crystal, space group, case, theory, remark, result
La/V co-doped tetragonal ZrO2 (P42/nmc) with 6.25% La and 6.25% V on the cation sites, -, "zero pressure, one Zr28La2V2O64 SQS", r²SCAN, "not checked against measurements; the tetragonal cell is distorted, and is tetragonal only on average", mean high-frequency relative permittivity 5.10
"hydroxylated monoclinic HfO2(-111), with 2.3 terminal OH and 2.3 bridging OH per nm²", -, "band of the bend of CH bonded to two C (mixed with the C-C stretch of CH bonded to two C; the highest in wavenumber of 9 such; one mode per cell) at the reacting site after the step OH* + aniline → NHPh* + H2O, 1.3 nm² cell", rev-vdW-DF2, such values missed their lab check in r2SCAN+rVV10; the product may have lower forms, ν̃_harm 1472 1/cm
isolated neutral Cr–Te atom pair, -, "lowest-lying state found, classical elastic scattering, repulsive part of the interaction, vs. relative kinetic energy", scalar-relativistic r²SCAN, not checked against measurements, momentum-transfer cross section at 100 eV 4.64 Å²; momentum-transfer cross section at 300 eV 2.86 Å²; momentum-transfer cross section at 1000 eV 1.48 Å²; momentum-transfer cross section at 3000 eV 0.773 Å²
SiF(ads) + H(ads) → HF(ads) + Si(ads) on Ni/Si-terminated NiSi(111), -, -, RPBE//rev-vdW-DF2, not checked against measurements, reaction energy with each species adsorbed separately 1.65 eV
wurtzite AlN, P63mc, "point defect Zr_Al, total magnetic moment 0 μB for q = +1 and 1 μB for q = 0", HSE06, -, donor level (+/0) above Ev 4.58 eV; donor level (+/0) below Ec 1.01 eV
Pbcn-HfO2 containing 12.5 at.% La (cation basis) and 6.25 at.% F (anion basis), -, "zero pressure, one Hf28La4O60F4 SQS", r²SCAN+rVV10, not checked against measurements, total energy relative to the ferroelectric orthorhombic phase (Pca21) 39.1 meV per formula unit
a-InGaO (In:Ga = 1:1), -, "O atom (bonded to 1 In and 2 Ga; 2.92 Å from the defect) at interstitial H (charge +1; as a hydroxyl; nearest metals In at 2.7 Å, Ga at 2.7 Å, In at 2.7 Å, Ga at 2.8 Å and In at 2.9 Å)", r²SCAN, "not checked against measurements; a learned potential made the glass; includes a lasting rearrangement of the glass; without the cell's charged background, about 0.2 eV higher per unit of positive charge; with the core hole its sign may differ", initial-state O 1s core-level shift (CLS) from the mean O binding energy in the defect-free film 0.02 eV; defect-induced initial-state shift in the O 1s binding energy of the same atom 0.02 eV
4H-SiC, -, "C_i–P_Si, 4H polytype, charge +1, spin 1, on the hexagonal site of Si, about Cs symmetry, nucleus: P with 4 C at 1.70 to 1.82 Å, part of the defect, 2.61 Å from the atom with the most spin", PBEsol on HSE06 geometries, -, Voronoi atomic spin population ρ 0.093 electrons